Simulation summary

gaseous SnF2(NH2), name: amidodifluorotin / ωB97X-D3(BJ) / ZPE: 0.780 eV / harmonic wavenumber of the lowest-frequency vibration: 98 cm^-1 / ω_max (harmonic): 3622 cm^-1
gaseous ZrCp2Me⁻, singlet, anion of: bis(cyclopentadienyl)(methyl)zirconium / ωB97X-D3(BJ) (remark: a ground state's spin is unsure) / ZPE: 5.443 eV
gaseous Ti(OEt)2, name: diethoxotitanium / ωB97X-D3(BJ) / ZPE: 3.830 eV
gaseous SiI4⁺, doublet, rearranged, cation of: silicon tetraiodide / ωB97X-D3(BJ) / ZPE: 0.117 eV / harmonic wavenumber of the lowest-frequency vibration: 52 cm^-1 / ω_max (harmonic): 505 cm^-1
gaseous ZrCl2⁻, doublet, anion of: zirconium dichloride / ωB97X-D3(BJ) / ZPE: 0.046 eV
gaseous MoO(OMe)2, name: dimethoxooxomolybdenum / ωB97X-D3(BJ) (remark: a ground state's spin is unsure) / ZPE: 2.356 eV
gaseous AsOF3⁻, doublet, anion of: trifluorooxoarsenic / ωB97X-D3(BJ) / ZPE: 0.235 eV / harmonic wavenumber of the lowest-frequency vibration: 137 cm^-1 / ω_max (harmonic): 956 cm^-1
gaseous In(NMe2)2, name: bis(dimethylamido)indium / ωB97X-D3(BJ) / ZPE: 4.426 eV
gaseous NiCp(allyl), name: (allyl)(cyclopentadienyl)nickel / ωB97X-D3(BJ) / ZPE: 4.249 eV
gaseous Ni(CO)2⁻, doublet, anion of: dicarbonylnickel / ωB97X-D3(BJ) / ZPE: 0.397 eV / harmonic wavenumber of the lowest-frequency vibration: 46 cm^-1 / ω_max (harmonic): 1969 cm^-1
gaseous GaMe(OH)2⁻, doublet, anion of: dihydroxo(methyl)gallium / ωB97X-D3(BJ) / ZPE: 1.652 eV
gaseous Pt(MeCp), name: (methylcyclopentadienyl)platinum / ωB97X-D3(BJ) / ZPE: 2.998 eV
gaseous ZrCpH3, name: (cyclopentadienyl)trihydridozirconium / ωB97X-D3(BJ) / ZPE: 2.796 eV
gaseous WF5(NEtMe)⁺, doublet, cation of: (ethylmethylamido)pentafluorotungsten / ωB97X-D3(BJ) (remark: the ion is at best metastable) / ZPE: 3.351 eV
gaseous HfCl4(NCMe)⁻, doublet, anion of: (acetonitrile)tetrachlorohafnium / ωB97X-D3(BJ) / ZPE: 1.362 eV
gaseous OsH2, name: osmium dihydride / ωB97X-D3(BJ) / ZPE: 0.321 eV
gaseous AlMe3(CO)⁺, doublet, cation of: carbonyltrimethylaluminium / ωB97X-D3(BJ) / ZPE: 3.062 eV
gaseous Ta(NtBu)H⁻, doublet, anion of: (tert-butylimido)hydridotantalum / ωB97X-D3(BJ) / ZPE: 3.530 eV
gaseous Ge(OH)3, name: trihydroxogermanium / ωB97X-D3(BJ) / ZPE: 1.082 eV / harmonic wavenumber of the lowest-frequency vibration: 77 cm^-1 / ω_max (harmonic): 3881 cm^-1
gaseous CrCl4, name: chromium tetrachloride / ωB97X-D3(BJ) / ZPE: 0.161 eV / harmonic wavenumber of the lowest-frequency vibration: 122 cm^-1 / ω_max (harmonic): 512 cm^-1
gaseous Mg(CF3)2⁻, doublet, anion of: bis(trifluoromethyl)magnesium / ωB97X-D3(BJ) / ZPE: 0.662 eV
gaseous Ir(O)H2⁺, triplet, cation of: dihydridooxoiridium / ωB97X-D3(BJ) / ZPE: 0.499 eV
gaseous SnMe(OMe)⁺, doublet, cation of: methoxo(methyl)tin / ωB97X-D3(BJ) / ZPE: 2.090 eV
gaseous AsOI⁻, doublet, anion of: iodooxoarsenic / ωB97X-D3(BJ) / ZPE: 0.080 eV
gaseous ZrCl4⁻, doublet, anion of: zirconium tetrachloride / ωB97X-D3(BJ) / ZPE: 0.112 eV / harmonic wavenumber of the lowest-frequency vibration: 56 cm^-1 / ω_max (harmonic): 357 cm^-1
gaseous FeI⁺, quintet, cation of: iron monoiodide / ωB97X-D3(BJ) / ZPE: 0.020 eV / ωe: 329 cm^-1
gaseous InCpMe2⁺, doublet, cation of: (cyclopentadienyl)dimethylindium / ωB97X-D3(BJ) / ZPE: 4.196 eV
gaseous Mo(CO)5(PH3)⁻, doublet, anion of: pentacarbonyl(phosphine)molybdenum / ωB97X-D3(BJ) (remark: the ion is at best metastable) / ZPE: 1.771 eV
gaseous W(OMe)⁺, quintet, cation of: methoxotungsten / ωB97X-D3(BJ) / ZPE: 1.131 eV / harmonic wavenumber of the lowest-frequency vibration: 109 cm^-1 / ω_max (harmonic): 3202 cm^-1
gaseous CCl2I2⁻, doublet, anion of: dichlorodiiodomethane / ωB97X-D3(BJ) / ZPE: 0.177 eV / harmonic wavenumber of the lowest-frequency vibration: 51 cm^-1 / ω_max (harmonic): 780 cm^-1
gaseous XeF2⁻, doublet, anion of: xenon difluoride / ωB97X-D3(BJ) / ZPE: 0.042 eV
gaseous InMe2(NC4H8), name: dimethyl(pyrrolidino)indium / ωB97X-D3(BJ) / ZPE: 5.188 eV